First-principles data

Formula  Space group  Case  Method  Result
L12 YIn3  -  under biaxial strain of -4.5% in the (001) plane, other dimensions fixed  WC  electronic density of states near the Fermi level (within about 0.2 eV) 0.442 states/eV per atom
HfTaCN  P3m1  -  PBE  electronic density of states near the Fermi level (within about 0.2 eV) 0.196 states/eV per atom; Fermi-surface average of v_F 5.005 10⁵ m/s